Task: estimate the rev-vdW-DF2 result for Si substituting for Cu at the coincidence interface of Al-terminated θ-CuAl2(001) with two sheets of graphene (one solute atom per 1.08 nm², matched at 3:20 surface cells, rotated by 15°, graphene strained by 3.5% and -0.4%) (remark: the same calculation in r2SCAN missed its lab check; an idealized interface, with no sites tried inside the graphene).
Answer: Rice-Wang change in work of separation per solute atom, solute on the CuAl2 fracture surface (negative if embrittling) -0.02 eV

Q: What does harmonic transition-state theory on RPBE//rev-vdW-DF2 give for the reaction AlHI* → AlH* + I* on Al/Ir-terminated IrAl(110) (remark: a bond is so stretched that an adsorbate may be little more than its pieces; the barrier may be far too high, as the path may not begin at the reactant's lowest pose; DFT didn't follow the whole path; the saddle is mainly another motion than the bond's breaking)?
A: The log10(k_1/s⁻¹), forward step, T = 200 °C is 1.6, the log10(k_1/s⁻¹), forward step, T = 300 °C is 3.5 and the log10(k_1/s⁻¹), forward step, T = 400 °C is 4.8.

Task: estimate the rev-vdW-DF2 result for the surface reaction SiH3N(CH3)2(ads) → SiH2N(CH3)2(ads) + H(ads) on Ni/Si-terminated NiSi(111) with 2.6 Si adatoms per nm² (1.16 nm² cell) (remark: this method missed its lab check on clean surfaces' barriers; the saddle is mainly another motion than the bond's breaking).
Answer: forward activation barrier from the adsorbed reactant 0.40 eV and TS energy vs. gas-phase reactant -0.50 eV

Task: estimate the r²SCAN result for a pair of substitutional aluminum (replacing iridium) and interstitial nitrogen atoms in cubic Ir (Fm-3m, no. 225) (108-site supercell, 4.22 Å apart, sharing 1 host neighbour, N beside 4 Ir).
Answer: shortest N-Ir interatomic distance 1.91 Å

Task: estimate the TASK result for oxygen vacancy near the a-HfO2/a-In3GaZn2O8 interface (1.2 Å into the amorphous In3GaZn2O8 from interface 1) (remark: one site in one model; a metastable level in HSE06; the glass itself may hold the carrier; the same calculation in HSE06 missed its lab check).
Answer: trap energy E_T − E_V for the +1/0 transition, with respect to the a-In3GaZn2O8 valence band 0.93 eV

Q: What does transition-state theory on optB88-vdW//r²SCAN+rVV10 give for the reaction SiMe3(OMe) → C4H11OSi* + H* (by C-H scission; SiMe3(OMe) = methoxytrimethylsilane) on Cu(111) (clean surface) (0.88 nm² cell, gas at 10 Pa) (remark: r2SCAN+rVV10 missed its lab check on sticking probabilities)?
A: The Arrhenius activation energy referenced to the adsorbed state at 250 °C is 1.27 eV, the log10 of the first-order rate constant for reaction of the adsorbed species, in s⁻¹, at 250 °C is 0.1, the log10(k_rev/s⁻¹) at 250 °C is 6.9 and the log10 of the reaction probability per surface collision at 250 °C is -12.1.

Q: What does harmonic transition-state theory on r²SCAN+rVV10//rev-vdW-DF2 give for CHC(ads) → CH(ads) + C(ads) on Al-terminated Al3Ta(110) (remark: the same calculation in rev-vdW-DF2 missed its lab check on barriers; the saddle has no imaginary mode on a rigid slab)?
A: The log10(k_1/s⁻¹), forward step, T = 200 °C is 0.0, the log10(k_1/s⁻¹), forward step, T = 300 °C is 2.3, the log10(k_1/s⁻¹), forward step, T = 400 °C is 3.9 and the 300 °C reverse rate constant per site at unit coverages, log10(k/s⁻¹) is 9.6.

Q: What does r²SCAN give for the 11 non-hydroxyl O atoms (those within 4 Å of the defect) at interstitial H (charge +1; as a hydroxyl; nearest metals Zn at 2.5 Å, Zn at 2.5 Å, Zn at 2.5 Å, In at 2.6 Å and Zn at 3.1 Å) in a-In–Ga–Zn–O with cation ratio In:Ga:Zn = 1:3:6 (remark: not checked against measurements; a learned potential made the glass; without the cell's charged background, about 0.2 eV higher per unit of positive charge)?
A: The average initial-state O 1s BE shift vs. the same atoms in the defect-free cell is 0.10 eV.

Task: estimate the LAK on r²SCAN geometries result for an In atom (bonded to 5 O; to 6 O without the defect; 2.39 Å from the defect) at an O vacancy (charge +2; the missing O was bonded to 4 In; nearest metals In at 2.1 Å, In at 2.2 Å, In at 2.4 Å, In at 2.8 Å and Zn at 3.0 Å) in amorphous indium zinc oxide with an atomic In:Zn ratio of 1:2 (remark: such values missed their lab check, which had only other elements; a learned potential made the glass; includes a lasting rearrangement of the glass).
Answer: QCC C_Q for In-115 -279 MHz

Q: What does r²SCAN give for interstitial H in amorphous InGaZnO4 (cooled at 270 K/ps) (charge +1, as a hydroxyl whose O is bonded to Zn at 2.09 Å, In at 2.18 Å, In at 2.23 Å, with the next O 1.53 Å from H) (remark: a learned potential made the glass; this method's wavenumbers just missed their lab check)?
A: The harmonic O–H stretch wavenumber is 2564 cm-1, the bond length d(O-H) is 1.027 Å and the net atomic charge of H from Bader analysis is 0.63 e.

Task: estimate the CCSD(T)//ωB97X-D3(BJ) result for the gas-phase electron-impact dissociative ionization e + (CH2SiH3)2 → SiH3CH2CH2SiH2⁺ + H + 2e (parent molecule: 1,4-disilabutane) (remark: not checked against measurements).
Answer: thermochemical threshold at 0 K 10.20 eV

Q: What does r²SCAN+rVV10 give for lone Pb atom on a substrate-free h-BN monolayer with a four-atom hole left by taking out one N and its three nearest neighbours (where it lands, in a periodic sheet of 68 atoms)?
A: The highest occupied level relative to vacuum on the atom side is -5.77 eV and the lowest unoccupied eigenvalue aligned to the electrostatic vacuum potential on the atom's side is -4.73 eV.